Simulation summary

Within DFT (r2SCAN), Ga$_{3}$AlBSb$_{5}$ in Imm2 (remark: doubtful: the gap is so narrow that the bands may be crossed or inverted) is found to have a theoretical electronic band gap of 0.14 eV.